Calculated properties

* lithium orthothiophosphate [I-42m, no. 121], P = 2.5 GPa: DFT-PBEsol hole mass (harmonic mean over directions) 1.139 m_e
* ordered Ga0.5Al1.5O3 [R3, no. 146], +2% uniaxial deformation along [11-20], cell otherwise fixed: DFT-PBEsol (remark: doubtful) hole mass (harmonic mean over directions) 1.727 m_e
* Ga5P2As2Sb [I-4m2]: DFT-PBEsol hole mass (harmonic mean over directions) 0.103 m_e
* vacancy-ordered double perovskite cesium hexachlorotitanate, P = 2 GPa: TPSS (remark: doubtful) hole mass (harmonic mean over directions) 1.690 m_e